First-principles data

a bilayer of HfSSe (Se-Hf-S from the bottom) on HfSe2 with its upper layer shifted 5/12 of the cell's long diagonal from AbC CbA stacking (sites lettered from the bottom, anions in capitals, strained to a common lattice, AbC AcB is at 1/3) was studied in r2SCAN+rVV10 (remark: not checked against measurements), where its stacking energy with respect to AbC AcB equals 7.60 meV per unit cell, its spacing of the atomic planes bounding the van der Waals gap equals 3.249 angstrom and its electrostatic potential difference (vacuum above minus vacuum below) equals 108.4 mV. an antiparallel bilayer of MgCl2 on PtSe2 midway between AbC AcB and AbC BaC stacking (sites lettered from the bottom, anions in capitals, strained to a common lattice) was studied in rev-vdW-DF2 (remark: not checked against measurements; sensitive to the choice of valence shells), where its stacking energy with respect to AbC AcB equals 10.58 meV per unit cell and its spacing of the atomic planes bounding the van der Waals gap equals 3.274 angstrom. SnSSe stacked AbC BaC on a PtSe$_2$ layer, its S side down and Se side up (S-Sn-Se) (sites lettered from the bottom, anions in capitals, strained to a common lattice) was studied in r2SCAN+rVV10 (remark: not checked against measurements), where its stacking energy with respect to AbC AcB equals -10.85 meV per unit cell, its spacing of the atomic planes bounding the van der Waals gap equals 3.040 angstrom, its electrostatic potential difference (vacuum above minus vacuum below) equals 244.5 mV, its interlayer shear phonon frequency with the layers treated as rigid equals 16.0 1/cm, its rigid-layer compressional mode frequency equals 27.2 1/cm and its electron transfer between the layers (positive when the upper layer gains electrons) equals 2.74 ×10¹² cm⁻². a bilayer of PtSSe (S-Pt-Se from the bottom) with its upper layer shifted 5/12 of the cell's long diagonal from AbC CbA stacking (sites lettered from the bottom, anions in capitals, AbC AcB is at 1/3) was studied in r2SCAN+rVV10 (remark: not checked against measurements), where its stacking energy with respect to AbC AcB equals 12.09 meV per unit cell, its spacing of the atomic planes bounding the van der Waals gap equals 3.036 angstrom and its electrostatic potential difference (vacuum above minus vacuum below) equals 1320.0 mV.